When Li2SrPH (No. 63) is calculated with vdW-DF-cx, the formation energy from the elements is -0.84 eV/atom.
When Pd4AuSn (No. 12) is calculated with r2SCAN+D3(BJ)-ATM, the formation energy from the elements is -0.36 eV/atom.
We ran DFT-LDA on Mg2GaIn3O8 (No. 160) (remark: doubtful: it includes the strain energy of another functional's geometry) and found that its formation energy from the elements is -2.21 eV/atom.
When MoW2Ge3Si3 (No. 38) is calculated with DFT (PBEsol), the formation energy from the elements is -0.28 eV/atom.
When Ba2Sr2Zn (I4/mmm) is calculated with PET-OMAD-S (machine-learned potential), the formation energy from the elements is -0.05 eV/atom.
We ran SevenNet-0 (machine-learned potential) on Nb2NiAs (No. 11) and found that its formation energy from the elements is -0.47 eV/atom.
When Ta2PtGe2 (No. 12) is calculated with DFT (r2SCAN), the formation energy from the elements is -0.30 eV/atom.
We ran DFT (PBEsol) on lanthanum yttrium oxide (No. 31) and found that its formation energy from the elements is -3.47 eV/atom.
We ran TPSS on iridium diphosphide (No. 14) (remark: doubtful: it includes the strain energy of another functional's geometry) and found that its formation energy from the elements is -0.66 eV/atom.
When AlCu (η2, C2/m) is measured, the formation enthalpy is -39.9 kJ/mol. When AlCu (No. 11) is calculated with PET-OMAD-S (machine-learned potential), the formation energy from the elements is -0.18 eV/atom.
When ZrV2Ga4 (No. 139) is calculated with r2SCAN-L, the formation energy from the elements is -0.40 eV/atom.
When Cs2Rb2OBr2 (I4/mmm) is calculated with DFT-LDA (remark: doubtful: it includes the strain energy of another functional's geometry), the formation energy from the elements is -1.68 eV/atom.